Calculated properties

Li₁₃I₁₇ [Fmm2] / DFT-HSE06 / calculated minimum direct energy gap: 2.89 eV
Be₃SiSb₂Te₂ [P4̄m2] / DFT-HSE06 / calculated minimum direct energy gap: 1.56 eV
CaIn₄Se₇ [C2] / DFT-r2SCAN / calculated minimum direct energy gap: 1.47 eV / calculated E_gap with SO coupling: 1.42 eV
XeCl2 [I4/mmm] / DFT-HSE06 / calculated minimum direct energy gap: 4.42 eV